| Compound | Space group | System | Theory | Substitution energy E_sub [eV] |
|---|---|---|---|---|
| SnSiGe2 | P3m1 | Ga substituting for Sn, 1 in 9 | DFT (PBEsol) | -0.05 |
| SbBr3 | R-3 | Cd substituting for Sb, 1 in 8 | PBE+D3(BJ) | 0.19 |